{"compound": "Ni(dmap)2 adsorbed on Ni/Si-terminated NiSi(111) precovered with 3.9 I per nm²", "system": "1.54 nm² cell, dmap: 1-dimethylamino-2-propoxide", "method": "rev-vdW-DF2", "longest C–N bond in the adsorbed species [Å]": 1.50, "r(Ni–N) within the adsorbate [Å]": 2.07}
{"compound": "Si solute at the fcc Cu Σ5 (001) twist boundary", "system": "boundary loaded with 1.56 solute atoms per nm²", "method": "PBEsol", "remark": "the same calculation in r2SCAN missed its lab check", "solute segregation energy from its most stable site in bulk Cu to the most favourable segregation site (negative for exothermic segregation) [eV]": -0.15}
{"compound": "Ge(111) saturated with one H on every outermost Ge atom", "system": "reaction Ge-H* + InMe3 → Ge-InMe2* + CH4 (ligand exchange on a hydrogen-ended surface), lateral cell area of 1.25 nm²", "method": "ωB97M-V//r2SCAN+rVV10", "remark": "not checked against measurements", "activation barrier from the adsorbed state [eV]": 1.20, "transition-state energy relative to the separated reactants [eV]": 0.76, "activation energy of the reverse reaction starting from the adsorbed products [eV]": 2.35, "ΔE‡_overall, largest rise from any state to a subsequent one, desorption step included [eV]": 1.20}
{"compound": "amorphous gallium-zinc oxide (1:1 Ga:Zn)", "system": "O atom (bonded to 1 Ga and 2 Zn; 3.13 Å from the defect) at interstitial H (charge -1; as H on metal; nearest metals Zn at 1.6 Å, Ga at 2.1 Å, Ga at 2.4 Å, Zn at 3.0 Å and Zn at 3.1 Å)", "method": "LAK on r2SCAN geometries", "remark": "such values missed their lab check; a learned potential made the glass; usually not the lowest form at this charge", "C_Q (e²qQ/h) of ¹⁷O [MHz]": 4.63}